Calculated properties

Within PBEsol on rescaled r2SCAN geometries, a free-standing 0.57 nm diameter [111] nanowire of RuAl in Pm-3m (10 atoms per repeat, as Al5Ru5) (remark: not checked against measurements) is found to have an excess energy over the bulk crystal (0 K) of 1.668 eV/atom and an excess energy per nominal surface area (0 K) of 2.89 J/m².
Within PBEsol on rescaled r2SCAN geometries, a freestanding 1.49-nm-thick (001)-oriented thin film of Si2Ti in Fddd, no. 70 (a < b < c setting, 7 atomic planes) (remark: not checked against measurements) is found to have an excess energy over the bulk crystal (0 K) of 0.247 eV/atom and an excess energy per nominal surface area (0 K) of 2.13 J/m².
Within DFT (r2SCAN), a freestanding [111]-oriented nanowire, 1.07 nm in diameter, of AlNi in Pm-3m, no. 221 (modeled as a periodic Al19Ni19 cell of 38 atoms) (remark: not checked against measurements) is found to have an excess energy over the bulk crystal (0 K) of 0.562 eV/atom and an excess energy per nominal surface area (0 K) of 2.06 J/m².
A freestanding 0.51-nm-thick (110)-oriented thin film of Cu in Fm-3m, no. 225 (4-atomic-layer-thick film) was studied in DFT (r2SCAN) (remark: not checked against measurements), where its excess energy over the bulk crystal (0 K) equals 0.512 eV/atom and its excess energy per nominal surface area (0 K) equals 1.82 J/m².